{"compound": "NbRh intermetallic", "space_group": "P4/mmm, #123", "system": "(1 0 1) facet, 6.8 Å thick layer", "method": "r2SCAN meta-GGA", "E_surf [J/m2]": 2.43}
{"compound": "Fe2 La2 N1 P2", "space_group": "C2/m, #12", "system": "(1 1 0) facet, 6.9 Å thick layer", "method": "r2SCAN meta-GGA", "E_surf [J/m2]": 1.36}
{"compound": "Fe5Rh", "space_group": "C2/m", "system": "(100) surface, 8.6 Å film", "method": "HSE06 hybrid DFT", "remark": "doubtful: it includes the strain energy of another functional's geometry", "E_surf [J/m2]": 2.01}
{"compound": "As1 Cd1 Sb1 Sn1", "space_group": "Cc, #9", "system": "(0 1 0) facet, 4.5 Å thick layer", "method": "HSEsol", "remark": "doubtful: it includes the strain energy of another functional's geometry", "E_surf [J/m2]": 0.46}
{"compound": "Pt₂NiCuAl₆ intermetallic", "space_group": "P3m1, #156", "system": "(112̄0) facet, 8.3 Å thick layer", "method": "DFT-LDA", "remark": "doubtful: it includes the strain energy of another functional's geometry", "E_surf [J/m2]": 1.78}
{"compound": "AlB2-type TaB₂", "space_group": "P6/mmm, #191", "system": "(101̄1) facet, 8.3 Å thick layer", "method": "GGA-PBEsol", "E_surf [J/m2]": 1.92}
{"compound": "As2 N1 Ni2 Sr2", "space_group": "C2/m, #12", "system": "(0 1 0) facet, 9.9 Å thick layer", "method": "GGA-PBEsol", "E_surf [J/m2]": 1.09}
{"compound": "rubidium gold bromide RbAuBr₄", "space_group": "P2₁/c, #14", "system": "(0 0 1) facet, 13.1 Å thick layer", "method": "HSE06 hybrid DFT", "E_surf [J/m2]": 0.05}
{"compound": "Pt5Cu", "space_group": "P4/mmm", "system": "(110) surface, 5.8 Å film", "method": "DFT-LDA", "remark": "doubtful: it includes the strain energy of another functional's geometry", "E_surf [J/m2]": 2.43}
{"compound": "VRh₈ intermetallic", "space_group": "I4/mmm, #139", "system": "(1 0 0) facet, 8.0 Å thick layer", "method": "MS1", "remark": "doubtful: it includes the strain energy of another functional's geometry", "E_surf [J/m2]": 2.72}
{"compound": "B2 C2 Hf1 Sr1", "space_group": "P3̄m1, #164", "system": "(112̄0) facet, 5.9 Å thick layer", "method": "PET-MAD-S 1.6 (machine-learned potential)", "E_surf [J/m2]": 1.10}
{"compound": "rubidium gold oxide Rb₄Au₂O", "space_group": "C2/m, #12", "system": "(0 1 0) facet, 10.8 Å thick layer", "method": "vdW-DF-cx", "remark": "doubtful: it includes the strain energy of another functional's geometry", "E_surf [J/m2]": 0.38}
{"compound": "Ag1 La1 Se1 Te1", "space_group": "R3̄m, #166", "system": "(112̄0) facet, 9.5 Å thick layer", "method": "HSE06 hybrid DFT", "E_surf [J/m2]": 0.41}
{"compound": "Y₅PtAu₄ intermetallic", "space_group": "P4/mmm, #123", "system": "(1 0 1) facet, 6.9 Å thick layer", "method": "GGA-PBEsol", "E_surf [J/m2]": 1.33}
{"compound": "RuCu₂Al₆ intermetallic", "space_group": "P3̄m1, #164", "system": "(101̄0) facet, 10.5 Å thick layer", "method": "GGA-PBEsol", "E_surf [J/m2]": 1.69}
{"compound": "CoCu₂ intermetallic", "space_group": "P2/m, #10", "system": "(0 0 1) facet, 18.5 Å thick layer", "method": "r2SCAN meta-GGA", "E_surf [J/m2]": 1.92}
{"compound": "copper phosphide Cu₂P", "space_group": "Fm3̄m, #225", "system": "(1 1 1) facet, 6.2 Å thick layer", "method": "HSE06 hybrid DFT", "remark": "doubtful: it includes the strain energy of another functional's geometry", "E_surf [J/m2]": 0.82}
{"compound": "titanium molybdenum carbide Ti₃MoC₄", "space_group": "C2/m, #12", "system": "(0 1 0) facet, 7.6 Å thick layer", "method": "BEEF-vdW", "remark": "doubtful: it includes the strain energy of another functional's geometry", "E_surf [J/m2]": 3.25}
{"compound": "silver chloride AgCl", "space_group": "P4₂/mnm, #136", "system": "(1 0 0) facet, 10.6 Å thick layer", "method": "PBEsol+D3(BJ)", "remark": "doubtful: it includes the strain energy of another functional's geometry", "E_surf [J/m2]": 0.10}
{"compound": "hafnium telluride Hf₂Te₃", "space_group": "R3̄, #148", "system": "(112̄0) facet, 10.3 Å thick layer", "method": "r2SCAN+SOC", "remark": "doubtful: it includes the strain energy of another functional's geometry", "E_surf [J/m2]": 0.58}
{"compound": "NbRh5", "space_group": "Cmmm", "system": "(100) surface, 7.7 Å film", "method": "GGA-PBEsol", "E_surf [J/m2]": 2.96}
{"compound": "CoPt intermetallic", "space_group": "R3m, #160", "system": "(112̄0) facet, 4.0 Å thick layer", "method": "GGA-PBEsol", "E_surf [J/m2]": 2.42}
{"compound": "Ti₂PtCuAl₂ intermetallic", "space_group": "P6̄m2, #187", "system": "(112̄0) facet, 6.5 Å thick layer", "method": "r2SCAN+SOC", "remark": "doubtful: it includes the strain energy of another functional's geometry", "E_surf [J/m2]": 1.95}
{"compound": "La₄RuIr intermetallic", "space_group": "Cmmm, #65", "system": "(1 0 0) facet, 14.1 Å thick layer", "method": "r2SCAN+SOC", "remark": "doubtful: it includes the strain energy of another functional's geometry", "E_surf [J/m2]": 0.72}